Simulation summary

monoclinic VZrS4 (P2/m) / DFT (PBE) / near-Fermi-level density of states (DOS, window half-width ≈ 0.4 eV): 0.488 states/eV per atom / electron spin polarization in an energy window around EF: 72.31 % / max. atomic spin moment ms: 1.258 μ_B
eta2-CuAl / WC / near-Fermi-level density of states (DOS, window half-width ≈ 0.4 eV): 0.221 states/eV per atom
TiSe (P63/mmc) / DFT (PBEsol) / near-Fermi-level density of states (DOS, window half-width ≈ 0.4 eV): 0.608 states/eV per atom
Li2PdAl (F-43m), Zn substituting for Al, 1 in 8 / vdW-DF-cx / near-Fermi-level density of states (DOS, window half-width ≈ 0.4 eV): 0.374 states/eV per atom
hexagonal Ga3Mg (P63/mmc), neutral interstitial H atom, 24-atom supercell / DFT-LDA (remark: doubtful) / near-Fermi-level density of states (DOS, window half-width ≈ 0.4 eV): 0.400 states/eV per atom
fluorite-type CuAl2 / DFT (PBE) / near-Fermi-level density of states (DOS, window half-width ≈ 0.4 eV): 0.272 states/eV per atom
trigonal ordered Ta0.5Nb0.5C (P3m1), vanadium-for-Ta substitution, substituted fraction x = 1/9 / PW91 / near-Fermi-level density of states (DOS, window half-width ≈ 0.4 eV): 0.741 states/eV per atom
rhombohedral Ga6InAs2Sb5 (R3m) / BLYP / near-Fermi-level density of states (DOS, window half-width ≈ 0.4 eV): 0.046 states/eV per atom
α-titanium aluminium carbide 312, Nb-for-Ti substitution (3-fold site), 16.7% Nb doping / LAK / near-Fermi-level density of states (DOS, window half-width ≈ 0.4 eV): 0.317 states/eV per atom
monoclinic NiPtTi2Si4 (Pm), Bi-for-Si substitution (site 2 of 4), 6.25% Bi doping / DFT (PBE) / near-Fermi-level density of states (DOS, window half-width ≈ 0.4 eV): 0.530 states/eV per atom
trigonal ordered SnS1.75Te0.25 (P3m1), Al-for-Sn substitution (site 4 of 4), 6.25% Al doping / rev-vdW-DF2 / near-Fermi-level density of states (DOS, window half-width ≈ 0.4 eV): 0.234 states/eV per atom
orthorhombic ReMoS2Te2 (Imm2) / r2SCAN meta-GGA / near-Fermi-level density of states (DOS, window half-width ≈ 0.4 eV): 0.386 states/eV per atom
trigonal ordered PtS0.5Se1.5 (P3m1), neutral antisite Se on the S sublattice, 24-atom supercell / DFT-LDA / near-Fermi-level density of states (DOS, window half-width ≈ 0.4 eV): 0.255 states/eV per atom
lautite (CuAsS) / rev-vdW-DF2 / near-Fermi-level density of states (DOS, window half-width ≈ 0.4 eV): 0.107 states/eV per atom
cubic Ni16Mn6P7 (Fm-3m) / DFT (PBEsol) / near-Fermi-level density of states (DOS, window half-width ≈ 0.4 eV): 0.514 states/eV per atom / electron spin polarization in an energy window around EF: -13.35 % / max. atomic spin moment ms: 3.444 μ_B
rock-salt zirconium mononitride (Fm-3m), neutral N self-interstitial, 32-atom supercell / rSCAN / near-Fermi-level density of states (DOS, window half-width ≈ 0.4 eV): 0.317 states/eV per atom
monoclinic InAl2Ni (P2/m) / vdW-DF-cx / near-Fermi-level density of states (DOS, window half-width ≈ 0.4 eV): 0.353 states/eV per atom / enthalpy of mixing ΔH_mix from the R-3m end members NiAl3 and NiIn3: 128.8 meV per atom
W2C (P-31m) / DFT (PBEsol) / near-Fermi-level density of states (DOS, window half-width ≈ 0.4 eV): 0.547 states/eV per atom
tetragonal ordered Hf0.8Zr0.2N (I4/mmm), O-for-N substitution (next to 2 Hf and 4 Zr), 10% O doping / DFT (PBEsol) / near-Fermi-level density of states (DOS, window half-width ≈ 0.4 eV): 0.316 states/eV per atom
HfNb3Al2C2 (P3m1), neutral Nb-on-Hf antisite, 32-atom cell / rev-vdW-DF2 / near-Fermi-level density of states (DOS, window half-width ≈ 0.4 eV): 0.359 states/eV per atom
trigonal NbWS2Se2 (P3m1), P-for-S substitution (next to 3 W), substituted fraction x = 1/8 / PBE+D3(BJ) / near-Fermi-level density of states (DOS, window half-width ≈ 0.4 eV): 0.484 states/eV per atom
TiNbB4 (P6/mmm), P substituting for B, 1 in 16 / r2SCAN meta-GGA / near-Fermi-level density of states (DOS, window half-width ≈ 0.4 eV): 0.299 states/eV per atom
tetragonal V2Zr (I41/amd), Hf-for-Zr substitution, 25% Hf-doped, under -1.2% (001) epitaxial strain / vdW-DF2 / near-Fermi-level density of states (DOS, window half-width ≈ 0.4 eV): 1.877 states/eV per atom
tetragonal Ni3Co3FeMn (P4mm) / DFT (PBEsol) / near-Fermi-level density of states (DOS, window half-width ≈ 0.4 eV): 1.191 states/eV per atom / electron spin polarization in an energy window around EF: -5.17 % / max. atomic spin moment ms: 2.641 μ_B